Task: estimate the DFT (PBEsol) result for NbHfCN (R3m).
Answer: energy of formation -1.3 eV/atom

Task: estimate the PET-OMat-S (machine-learned potential) result for MgCdZn2O4 (P4mm) (remark: doubtful: it relaxed to a cell whose proportions differ from the given one's by over 8%).
Answer: volume 16 Å³/atom

Q: What does DFT-LDA give for GaIn3As4 (P-43m) (remark: doubtful)?
A: The lowest optical phonon at the zone centre (negative if imaginary) is 49.64 cm⁻¹.

Q: What does DFT-LDA give for Al2WTi (Pmmm)?
A: The density of states within about 0.2 eV of the Fermi level is 0.527 states/eV per atom and the mean Fermi velocity is 4.158 10⁵ m/s.

Q: What does DFT (PBE) give for SnCdTi4C2 (P-6m2) (-1.2% biaxial strain parallel to (0001))?
A: The density of states within about 0.2 eV of the Fermi level is 0.394 states/eV per atom.

Task: estimate the DFT (PBEsol) result for an isolated sheet of V2SnS6.
Answer: density of states within about 0.2 eV of the Fermi level 0.714 states/eV per atom, spin polarisation near the Fermi level 61.23 % and largest spin moment on one atom 0.785 μB

Task: estimate the DFT (PBE) result for TiZrBa2O6 (P4/mmm) (initial symmetry P4/mmm).
Answer: calculated smallest direct gap 2.285 eV

Measurements on unstrained Sb2Se1.5Te1.5 (alloy) find an optical gap of 0.09 eV (optical properties).
Q: What does PBE+D3(BJ) give for Sb4Se3Te3 (P-1) (+1% biaxial strain in the (001) plane) (remark: doubtful: it relaxed to a cell whose proportions differ from the given one's by over 8%)?
A: The calculated band gap is 0.0 eV.